Sc at the Σ3 (111)[1$\bar{1}$0] STGB in bcc Mo, dopant on Mo site, 1.45 dopant atoms/nm² | r²SCAN | shortest Sc-Mo distance 2.91 Å | Bader charge of the Sc solute 1.46 e | expansion normal to the boundary, relative to the clean one 0.10 Å